DFT results

* pristine NiAl(110), reaction [C6H6N]* + MoCl5 → Cl* + [C6H6N]MoCl4 at a full inhibitor layer of aniline (bound by aniline → C6H6N* + ½ H2; 4.3 per nm²), A = 0.92 nm², P = 10 Pa: transition-state theory on r2SCAN+rVV10 (remark: not checked against measurements; a lower path may exist; from a constrained structure, not a true saddle; other bonds change too; the adsorbed precursor is ionized, so this holds only at about one per cell; the top may be a constrained point on the way into the layer; with estimated vibrations) log10 of the net turnover frequency in s⁻¹ at 250 °C, neglecting competing reactions -10.5, log10 of the net turnover frequency in s⁻¹ at 400 °C, neglecting competing reactions -8.3, log10 of the net turnover frequency in s⁻¹ at 550 °C, neglecting competing reactions -6.8
* non-crystalline Al2O3 with 7.2 surface OH groups per square nanometer, reaction W(CO)6 → W(CO)5* + CO, A = 1.11 nm², P = 10 Pa: transition-state theory on HSE06-D3(BJ)//r2SCAN+rVV10 (remark: r2SCAN+rVV10 missed its lab check on sticking probabilities; includes a surface proton's move; one patch of a glass that a learned potential made; other bonds change too; the slab has a lower form) log10 of the net turnover frequency in s⁻¹ at 150 °C, neglecting competing reactions -7.0, log10 of the net turnover frequency in s⁻¹ at 250 °C, neglecting competing reactions -5.8, log10 of the net turnover frequency in s⁻¹ at 350 °C, neglecting competing reactions -4.9, log10 of the net turnover frequency in s⁻¹ at 450 °C, neglecting competing reactions -4.3
* pristine W(110), reaction SiH3(NiPr2) → SiH2(NiPr2)* + H* (SiH3(NiPr2) = (diisopropylamino)silane) at a full inhibitor layer of aniline (bound by aniline → C6H6N* + ½ H2; 2.0 per nm²), less one molecule per cell,, A = 1.48 nm², P = 10 Pa: transition-state theory on rev-vdW-DF2//r2SCAN+rVV10 (remark: not checked against measurements; other bonds change too; with estimated vibrations) log10 of the net turnover frequency in s⁻¹ at 150 °C, neglecting competing reactions 4.3, log10 of the net turnover frequency in s⁻¹ at 250 °C, neglecting competing reactions 4.3, log10 of the net turnover frequency in s⁻¹ at 350 °C, neglecting competing reactions 4.3
* amorphous HfO2 with 6.7 OH per nm², reaction O-H* + RuCp2 → O-Ru(C5H5)* + CpH (RuCp2 = bis(cyclopentadienyl)ruthenium), 1.19 nm² cell, gas at 10 Pa: transition-state theory on rev-vdW-DF2//r2SCAN+rVV10 (remark: this method missed its lab check on sticking probabilities; one patch of a glass that a learned potential made) log10 of the net turnover frequency in s⁻¹ at 150 °C, neglecting competing reactions -14.8, log10 of the net turnover frequency in s⁻¹ at 250 °C, neglecting competing reactions -11.9, log10 of the net turnover frequency in s⁻¹ at 350 °C, neglecting competing reactions -10.0, log10 of the net turnover frequency in s⁻¹ at 450 °C, neglecting competing reactions -8.7
* bare Ru(0001), reaction Ru(cymene)(chd) → Ru(cymene)* + chd* (Ru(cymene)(chd) = (1,3-cyclohexadiene)(p-cymene)ruthenium) at a full inhibitor layer of aniline (bound by aniline → C6H6N* + ½ H2; 1.9 per nm²), 1.57 nm² cell, gas at 10 Pa: transition-state theory on rev-vdW-DF2//r2SCAN+rVV10 (remark: not checked against measurements; a spectator ligand has slipped on or left its metal; from a constrained structure, not a true saddle; its electronic state is in doubt; the product can fall back, so it assumes a further step that takes 1 s; with estimated vibrations) log10 of the net turnover frequency in s⁻¹ at 150 °C, neglecting competing reactions -19.3, log10 of the net turnover frequency in s⁻¹ at 250 °C, neglecting competing reactions -18.5, log10 of the net turnover frequency in s⁻¹ at 350 °C, neglecting competing reactions -18.0
* non-crystalline TiO2 with 4.1 surface OH groups per square nanometer, reaction [C6H5N]H* + Ru(EtCp)2 → [C6H5N]Ru(EtCp)* + EtCpH (Ru(EtCp)2 = bis(ethylcyclopentadienyl)ruthenium) at a full inhibitor layer of aniline (bound by aniline + OH* → C6H6N* + H2O; 2.7 per nm²), A = 1.46 nm², P = 10 Pa: transition-state theory on rev-vdW-DF2//r2SCAN+rVV10 (remark: not checked against measurements; an unconfirmed saddle; one patch of a glass that a learned potential made; the separated products may be too high; with estimated vibrations) log10 of the net turnover frequency in s⁻¹ at 150 °C, neglecting competing reactions -19.1, log10 of the net turnover frequency in s⁻¹ at 250 °C, neglecting competing reactions -15.7, log10 of the net turnover frequency in s⁻¹ at 350 °C, neglecting competing reactions -13.5
* non-crystalline SiO2 with 4.1 surface OH groups per square nanometer, reaction C4H7O2* + H* → C3H8 + CO2* at a full inhibitor layer of butanoic acid (bound by nPrCOOH + OH* → C4H7O2* + H2O; 3.4 per nm²), surface cell area 1.45 nm²: transition-state theory on HSE06-D3(BJ)//r2SCAN+rVV10 (remark: r2SCAN+rVV10 missed its lab check on layers' densities and losses; a higher saddle may lie on the way; one patch of a glass that a learned potential made; the loss may only thin the layer; the slab has a lower form; with estimated vibrations) log10 of the net turnover frequency in s⁻¹ at 150 °C, neglecting competing reactions -31.9, log10 of the net turnover frequency in s⁻¹ at 250 °C, neglecting competing reactions -23.2, log10 of the net turnover frequency in s⁻¹ at 350 °C, neglecting competing reactions -17.3, log10 of the net turnover frequency in s⁻¹ at 450 °C, neglecting competing reactions -13.0
* pristine Co(0001), reaction Hf(NMe2)4 → Hf(NMe2)3* + NMe2* (Hf(NMe2)4 = tetrakis(dimethylamido)hafnium) at a full inhibitor layer of (dimethylamino)trimethylsilane (bound by SiMe3(NMe2) → SiC5H14N* + ½ H2; 2.0 per nm²), A = 1.47 nm², P = 10 Pa: transition-state theory on r2SCAN+rVV10 (remark: not checked against measurements; a structure isn't fully relaxed; from a constrained structure, not a true saddle; the final products' energy is unknown; the inhibitors move aside, over an unknown barrier; with estimated vibrations) log10 of the net turnover frequency in s⁻¹ at 150 °C, neglecting competing reactions -24.4, log10 of the net turnover frequency in s⁻¹ at 250 °C, neglecting competing reactions -20.8, log10 of the net turnover frequency in s⁻¹ at 350 °C, neglecting competing reactions -18.3
* β-Si3N4(0001) with surface group densities of 6.0 nm⁻² (OH) and 6.0 nm⁻² (NH), reaction Ru(PhEt)(Et-chd) → Ru(PhEt)* + Et-chd (Ru(PhEt)(Et-chd) = (1-ethyl-1,4-cyclohexadiene)(ethylbenzene)ruthenium), A = 1.50 nm², P = 10 Pa: transition-state theory on ωB97M-V//r2SCAN+rVV10 (remark: r2SCAN+rVV10 missed its lab check on sticking probabilities; a lower path may exist; from a constrained structure, not a true saddle; the slab has a lower form; with estimated vibrations) log10 of the net turnover frequency in s⁻¹ at 150 °C, neglecting competing reactions -24.1, log10 of the net turnover frequency in s⁻¹ at 250 °C, neglecting competing reactions -19.9, log10 of the net turnover frequency in s⁻¹ at 350 °C, neglecting competing reactions -17.1, log10 of the net turnover frequency in s⁻¹ at 450 °C, neglecting competing reactions -15.0
* clean C54-TiSi2(001) surface, reaction C4H10O3P* → C4H9* + HO3P* at a full inhibitor layer of butylphosphonic acid (bound by BuPO3H2 → PC4H10O3* + H*; 3.8 per nm²), surface cell area 1.57 nm²: transition-state theory on r2SCAN+rVV10 (remark: this method missed its lab check on layers' densities and losses; faster ways of decomposing weren't searched; the product can fall back, so it assumes a further step that takes 1 s; the products may lie far above their lowest places; the slab has a lower form; with estimated vibrations) log10 of the net turnover frequency in s⁻¹ at 150 °C, neglecting competing reactions -28.9, log10 of the net turnover frequency in s⁻¹ at 250 °C, neglecting competing reactions -23.3, log10 of the net turnover frequency in s⁻¹ at 350 °C, neglecting competing reactions -19.6, log10 of the net turnover frequency in s⁻¹ at 450 °C, neglecting competing reactions -16.9
* pristine Mo(110), reaction [CH3S]* + MoO2Cl2 → Cl* + [CH3S]MoO2Cl at a full inhibitor layer of methanethiol (bound by MeSH → CH3S* + ½ H2; 7.8 per nm²), A = 1.54 nm², P = 10 Pa: transition-state theory on optB88-vdW//r2SCAN+rVV10 (remark: not checked against measurements; an unconfirmed saddle; the adsorbed precursor is ionized, so this holds only at about one per cell; with estimated vibrations) log10 of the net turnover frequency in s⁻¹ at 250 °C, neglecting competing reactions -9.2, log10 of the net turnover frequency in s⁻¹ at 400 °C, neglecting competing reactions -7.4, log10 of the net turnover frequency in s⁻¹ at 550 °C, neglecting competing reactions -6.2
* pristine Cu(111), reaction [C6H6N]* + Hf(OtBu)4 → OtBu* + [C6H6N]Hf(OtBu)3 (Hf(OtBu)4 = tetrakis(tert-butoxo)hafnium) at a full inhibitor layer of aniline (bound by aniline → C6H6N* + ½ H2; 5.4 per nm²), A = 1.48 nm², P = 10 Pa: transition-state theory on rev-vdW-DF2//r2SCAN+rVV10 (remark: not checked against measurements; a surface atom is drawn up, over an unknown barrier; an inhibitor lifts off the surface, over an unknown barrier; an unconfirmed saddle; with estimated vibrations) log10 of the net turnover frequency in s⁻¹ at 150 °C, neglecting competing reactions -23.6, log10 of the net turnover frequency in s⁻¹ at 250 °C, neglecting competing reactions -19.3, log10 of the net turnover frequency in s⁻¹ at 350 °C, neglecting competing reactions -16.9
* amorphous Si2N2O slab bearing NH2 (1.7 nm⁻²), OH (3.4 nm⁻²) and NH (3.4 nm⁻²), reaction O-H* + MoO2Cl2 → O-MoO2Cl* + HCl at a full inhibitor layer of (dimethylamino)trimethylsilane (bound by SiMe3(NMe2) + H* → SiC3H9* + C2H7N; 2.5 per nm²), less one molecule per cell,, A = 1.18 nm², P = 10 Pa: transition-state theory on rev-vdW-DF2//r2SCAN+rVV10 (remark: not checked against measurements; its edge-sharing tetrahedra may be unusually reactive; one patch of a glass that a learned potential made; the slab has a lower form; with estimated vibrations) log10 of the net turnover frequency in s⁻¹ at 250 °C, neglecting competing reactions 2.7, log10 of the net turnover frequency in s⁻¹ at 400 °C, neglecting competing reactions 1.7, log10 of the net turnover frequency in s⁻¹ at 550 °C, neglecting competing reactions 1.1
* Cu2O(100) with 5.6 bridging OH/nm² (model of native copper oxide), reaction [C6H6N]* + MoCl5 → Cl* + [C6H6N]MoCl4 at a full inhibitor layer of aniline (bound by aniline + OH* → C6H6N* + H2O; 4.2 per nm²), less one molecule per cell,, A = 1.43 nm², P = 10 Pa: transition-state theory on r2SCAN+rVV10 (remark: not checked against measurements; a structure isn't fully relaxed; from a constrained structure, not a true saddle; the adsorbed precursor is ionized, so this holds only at about one per cell; with estimated vibrations) log10 of the net turnover frequency in s⁻¹ at 250 °C, neglecting competing reactions -3.7, log10 of the net turnover frequency in s⁻¹ at 400 °C, neglecting competing reactions -0.2, log10 of the net turnover frequency in s⁻¹ at 550 °C, neglecting competing reactions 1.1
* AlN(0001), with NH2 on three in four of the top Al atoms and NH3 on the rest, reaction N-H* + HfCp2Cl2 → N-Hf(C5H5)2Cl* + HCl (HfCp2Cl2 = dichlorobis(cyclopentadienyl)hafnium), 1.00 nm² cell, gas at 10 Pa: transition-state theory on optB88-vdW//r2SCAN+rVV10 (remark: r2SCAN+rVV10 missed its lab check on sticking probabilities; a higher saddle may lie on the way; an upper limit; crowded by its periodic images; the polar slab has an unscreened field) log10 of the net turnover frequency in s⁻¹ at 150 °C, neglecting competing reactions -13.3, log10 of the net turnover frequency in s⁻¹ at 250 °C, neglecting competing reactions -10.6, log10 of the net turnover frequency in s⁻¹ at 350 °C, neglecting competing reactions -8.9, log10 of the net turnover frequency in s⁻¹ at 450 °C, neglecting competing reactions -7.7
* bare TiN(100), reaction Mo(cht)(CO)3 → Mo(cht)(CO)2* + CO* (Mo(cht)(CO)3 = tricarbonyl(cycloheptatriene)molybdenum) at a full inhibitor layer of butylphosphonic acid (bound by BuPO3H2 → PC4H10O3* + ½ H2; 5.6 per nm²), less one molecule per cell,, 1.78 nm² cell, gas at 10 Pa: transition-state theory on rev-vdW-DF2//r2SCAN+rVV10 (remark: not checked against measurements; a surface atom is drawn up, over an unknown barrier; from a constrained structure, not a true saddle; its electronic state is in doubt; the final products' energy is unknown; with estimated vibrations) log10 of the net turnover frequency in s⁻¹ at 150 °C, neglecting competing reactions -102.9, log10 of the net turnover frequency in s⁻¹ at 250 °C, neglecting competing reactions -83.9, log10 of the net turnover frequency in s⁻¹ at 350 °C, neglecting competing reactions -70.9
* amorphous MoO3 with 4.1 OH/nm² (model of the native oxide on Mo), reaction C6H6N* + H2O → aniline + OH* at a full inhibitor layer of aniline (bound by aniline + OH* → C6H6N* + H2O; 2.7 per nm²), A = 1.46 nm², P = 10 Pa: transition-state theory on optB88-vdW//r2SCAN+rVV10 (remark: r2SCAN+rVV10 missed its lab check on layers' densities and losses; from a constrained structure, not a true saddle; one patch of a glass that a learned potential made; with estimated vibrations) log10 of the net turnover frequency in s⁻¹ at 150 °C, neglecting competing reactions 0.4, log10 of the net turnover frequency in s⁻¹ at 250 °C, neglecting competing reactions 0.9, log10 of the net turnover frequency in s⁻¹ at 350 °C, neglecting competing reactions 1.3, log10 of the net turnover frequency in s⁻¹ at 450 °C, neglecting competing reactions 1.6
* Si(100)-(2×1), with one H on each dimer atom, reaction Hf(NEtMe)4 → Hf(NEtMe)3* + NEtMe* (opening one of the surface's Si-Si bonds; Hf(NEtMe)4 = tetrakis(ethylmethylamido)hafnium), 1.18 nm² cell, gas at 10 Pa: transition-state theory on r2SCAN+rVV10 (remark: this method missed its lab check on sticking probabilities; crowded by its periodic images; the product can fall back, so it assumes a further step that takes 1 s; with estimated vibrations) log10 of the net turnover frequency in s⁻¹ at 150 °C, neglecting competing reactions -14.9, log10 of the net turnover frequency in s⁻¹ at 250 °C, neglecting competing reactions -15.1, log10 of the net turnover frequency in s⁻¹ at 350 °C, neglecting competing reactions -15.3, log10 of the net turnover frequency in s⁻¹ at 450 °C, neglecting competing reactions -15.4
* hydroxylated monoclinic ZrO2(-111), with 4.5 bridging OH per nm², carrying the product of O-H* + RuO4 → O-RuO3(OH)*, reaction RuO3(OH)* + H2 → (RuO3(OH)·H2)* (with its H-H bond parted), A = 1.33 nm², P = 10 Pa: transition-state theory on HSE06-D3(BJ)//r2SCAN+rVV10 (remark: not checked against measurements) log10 of the net turnover frequency in s⁻¹ at 150 °C, neglecting competing reactions 2.1, log10 of the net turnover frequency in s⁻¹ at 250 °C, neglecting competing reactions 2.2, log10 of the net turnover frequency in s⁻¹ at 350 °C, neglecting competing reactions 2.3, log10 of the net turnover frequency in s⁻¹ at 450 °C, neglecting competing reactions 2.4